Calculated properties

With r²SCAN+rVV10, we obtain for a single Ti adatom on Al(111) under 3% of biaxial compression (remark: functionals disagree on its spin) a distance to the closest Al atom at the transition state for the easiest surface hop of 2.43 Å, a height above the topmost atom of the clean surface at the saddle point of the lowest-barrier hop of 1.86 Å and a magnitude of the Hirshfeld atomic spin population N↑ − N↓ of the adatom at the easiest hop's saddle point of 1.82 Bohr magnetons.